Simulation summary

Formula  Space group  System  Method  Remark  Result
the aqueous cleavage of the Si-Si bond of Si(OH)3-SiH3 (a cluster model of silicon) by H2F3⁻  -  3 further explicit waters, etchant at 1 mol/L, associative path  r2SCAN-D4/SMD//B3LYP-D4  this method missed its lab check  G(reactant complex) − G(separated reactants) at 25 °C -0.4 kJ mol⁻¹; relative Gibbs energy of TS1 (Si-F formation, 25 °C, separated reactants taken as zero) 46.8 kJ mol⁻¹; G(adduct intermediate) − G(separated reactants) at 25 °C 28.7 kJ mol⁻¹; Gibbs energy at 25 °C of the second activated complex (Si–Si bond scission and 4 hydrogen transfers) taking the separated reactants as zero 47.4 kJ mol⁻¹; Gibbs free energy of the product complex relative to the separated reactants at 25 °C -124.4 kJ mol⁻¹
the gas-phase reaction Al(CH3CH(CH3)O)(CH3)2 → Al(CH3CH(CH3)O)(CH3) + CH3  -  -  a collision-limit estimate on r2SCAN-D4//PBE0-D3(BJ) with Lindemann falloff  not checked against measurements  log10 of the upper-bound first-order rate constant (s⁻¹) at 300 °C under 100 Pa of N2 -11.1
dissociation of adsorbed NbH into adsorbed Nb and H on Si-terminated NbSi2(10-12)  -  -  rev-vdW-DF2  -  breaking Nb-H bond distance at the TS 2.67 Å; magnitude of the imaginary frequency at the transition state in the rigid-slab approximation 318 cm-1; net Bader charge of the adsorbate at the transition state 0.06 e; E_ZPE(TS) − E_ZPE(IS) -0.04 eV
quartz (silica)  P3221  N-on-O substitution next to a N-on-O substitution (NO–NO), charge -1, spin 1/2, about C1 symmetry, nucleus: O with 2 Si at 1.59 to 1.65 Å, 2.73 Å from the atom with the most spin  r2SCAN on HSE06 geometries  HSE06, which gave the structure, may spread the hole too far  quadrupolar coupling constant χ of oxygen-17 -4.73 MHz; site spin magnetisation (Voronoi-cell integration) 0.005 electrons